Computed values

In3ScAl2Sb6 (space group Pmm2) was studied in N12, where its formation energy from the elements equals -0.05 eV atom⁻¹.
Within r²SCAN, Hf6N2O (space group P-31m) is found to have a formation energy from the elements of -1.52 eV atom⁻¹.